Calculated properties

thallium-doped silicon (Fd-3m) with a substitutional dopant concentration of 7.7×10²⁰ cm⁻³ (1.56 at.%), periodic array of neutral dopants, at the undoped r2SCAN lattice, no spin-orbit coupling by TASK on r2SCAN geometries (remark: not checked against measurements) -> band-unfolding weight on the Fermi surface 67 %, relative Tl weight in the band's Fermi-surface states 12 %, contribution of the replaced host atom to the band at the Fermi surface before doping 1.6 %
P42/mnm phase of SnO2 containing 1.1×10²¹ hydrogen atoms per cm³ in place of 2.08% of its oxygen atoms, periodic array of neutral dopants, at the undoped r2SCAN lattice, no spin-orbit coupling by TASK on r2SCAN geometries (remark: not checked against measurements) -> band-unfolding weight on the Fermi surface 69 %, relative H weight in the band's Fermi-surface states 0.7 %, contribution of the replaced host atom to the band at the Fermi surface before doping 0.9 %
2H-MoSe2 (P63/mmc) with a substitutional P_Se density of 6.7×10²⁰ cm⁻³ (2.08% of the Se sublattice), bulk layered crystal, periodic array of neutral dopants, at the undoped r2SCAN+rVV10 lattice, no spin-orbit coupling by TASK on r2SCAN+rVV10 geometries (remark: not checked against measurements) -> band-unfolding weight on the Fermi surface 69 %, relative P weight in the band's Fermi-surface states 6.5 %, contribution of the replaced host atom to the band at the Fermi surface before doping 0.5 %
Si3Ge (P-4m2) with In on 1.56% of the Ge sites (1.9×10²⁰ cm⁻³), ordered alloy, periodic array of neutral dopants, at the undoped r2SCAN lattice, no spin-orbit coupling by LAK on r2SCAN geometries (remark: not checked against measurements) -> band-unfolding weight on the Fermi surface 61 %, relative In weight in the band's Fermi-surface states 6.3 %, contribution of the replaced host atom to the band at the Fermi surface before doping 0.5 %
4H polytype of SiC (P6₃mc) with gallium substituted for 2.78% of its silicon atoms (1.3×10²¹ dopants per cm³), periodic array of neutral dopants, site beside 4 C (hexagonal), at the undoped r2SCAN lattice, site symmetry 3m, no spin-orbit coupling by LAK on r2SCAN geometries (remark: not checked against measurements; another form is close in energy, and other methods may prefer it) -> band-unfolding weight on the Fermi surface 66 %, relative Ga weight in the band's Fermi-surface states 7.7 %, contribution of the replaced host atom to the band at the Fermi surface before doping 0.7 %
InP (F-43m) with Ge on 3.12% of the P sites (6.1×10²⁰ cm⁻³), periodic array of neutral dopants, at the undoped r2SCAN+rVV10 lattice, no spin-orbit coupling by HSE06 on r2SCAN geometries (remark: not checked against measurements) -> band-unfolding weight on the Fermi surface 69 %, relative Ge weight in the band's Fermi-surface states 13 %, contribution of the replaced host atom to the band at the Fermi surface before doping 2.3 %
R3m InGaZnO4 with 11.1% of the In atoms replaced by W (1.4×10²¹ cm⁻³), crystal with Ga and Zn in separate layers, periodic array of neutral dopants, at the undoped r2SCAN lattice, site symmetry m, no spin-orbit coupling by LAK on r2SCAN geometries (remark: not checked against measurements; dopant states pin the Fermi level, so the carrier count is an estimate) -> spectral weight kept by the unfolded band (conduction band, at the level that 0.5 electrons per dopant would reach) 82 %, share of the band on W (conduction band, at the level that 0.5 electrons per dopant would reach) 12 %, share of the band on the replaced atom before doping (conduction band, at the level that 0.5 electrons per dopant would reach) 3.0 %
germanium (space group Fd-3m) with a substitutional tellurium concentration of 1.4×10²¹ atoms/cm³ (3.12 at.%), periodic array of neutral dopants, at the undoped r2SCAN lattice, no spin-orbit coupling, conduction band edge taken at L by TASK on r2SCAN geometries (remark: not checked against measurements; the band is ill-defined at some k-points) -> band-unfolding weight on the Fermi surface 63 %, relative Te weight in the band's Fermi-surface states 12 %, contribution of the replaced host atom to the band at the Fermi surface before doping 3.1 %